Calculated properties

tetragonal Zn2Rh3Mo (space group P4/mmm, #123)
functional: PET-OMat-S (machine-learned potential)
elastic constant C44: 122.8 GPa
Poisson's ratio (Hill average): 0.307
longitudinal speed of sound in a polycrystal: 5.421 km/s
transverse speed of sound in a polycrystal: 2.862 km/s
elastic Debye temperature: 394.1 K

cubic InLiK2F6 (space group Fm-3m, #225)
functional: DFT-HSE06
theoretical band gap: 7.83 eV

rhombohedral Be2Cd2S3Se (space group R3m, #160), -1% [1-100] uniaxial strain
functional: DFT-PBEsol
theoretical band gap: 1.54 eV

BaZn4La (space group F-43m)
functional: PET-OMat-S (machine-learned potential)
lowest optical phonon at the zone centre (negative if imaginary): 72.90 cm⁻¹

rhombohedral Cd2YAsO6 (space group R3, #146), cell parameters taken from YCd2SbO6
functional: DFT-PBEsol
lowest optical phonon at the zone centre (negative if imaginary): 72.82 cm⁻¹
mean electronic relative permittivity: 5.003
long-wavelength refractive index (mean over directions): 2.237

rhombohedral GaZnIrSr (space group R3m, #160)
functional: DFT-r2SCAN
resistivity from phonons at 300 K (in the basal plane): 23.43 μΩ cm
resistivity from phonons at 300 K (along c): 242.5 μΩ cm
electron-phonon coupling constant λ: 0.530
electrons' mean free path at 300 K: 5.341 nm

hexagonal ZrWC2 (space group P-6, #174), cell parameters taken from WTiC2
functional: r²SCAN+SOC
theoretical band gap: 0.00 eV

cubic GaLaAgCa (space group F-43m, #216)
functional: vdW-DF-C09
density of states within about 0.2 eV of the Fermi level: 0.666 states/eV per atom
mean Fermi velocity: 4.362 10⁵ m/s